First-principles data

HexSH adsorbed on Si(100)-(2×1), with one Cl on each dimer atom, not dissociated, surface concentration 0.85E14 cm-2 by r2SCAN+rVV10 → shortest nonbonded distance from adsorbate H to surface Cl 2.80 Å